formula  space group  case  functional  remark  result
In4Al3P2As5  P1  neutral As-on-Al antisite (next to 4 As), 28-atom cell  LDA  -  calculated gap between filled and empty levels 0.000 eV
monoclinic SrSbS2I  P2_1/m  (110)-oriented surface, 12.6 Å thin film  HSE06  doubtful: the cells may differ in a second way, such as a distortion that only some of them made, so their differences needn't come from the stated change  calculated band gap 2.7 eV
monoclinic In4N3P  Pm  neutral N-site vacancy (VN) (site 1 of 3), relative to the pure elements, supercell of 32 atoms  r2SCAN+D3(BJ)  -  defect formation energy 1.3 eV
tetragonal MgLa4Zn  P4/mmm  Mg-site Al (AlMg), 1/4 substitution  GGA-PBEsol  -  substitution energy -0.5 eV
trigonal LaZrNi2Ge2  P-3m1  -  PET-OMat-S (machine-learned potential)  -  bulk modulus 103 GPa
cubic Fe2NiGa  F-43m  neutral antisite Ga on the Fe sublattice (GaFe) (next to 4 Fe and 4 Ni), cell size N_atoms = 32  rev-vdW-DF2  -  density of states within about 0.4 eV of the Fermi level 0.689 states/eV per atom; spin polarisation near the Fermi level -25.75 %; net spin moment of the cell 34.44 μB; largest spin moment on one atom 2.584 μB
Mg2ScZn  P4mm  -  GGA-PBEsol  -  elastic Debye temperature 375.6 K
trigonal KFeMo2O8  P-3m1  (10-10)-oriented surface, 4.9 Å thin film  HSE06  doubtful: the run may have ended in a false, metastable or unconverged electronic or spin state  ionization potential 6.0 eV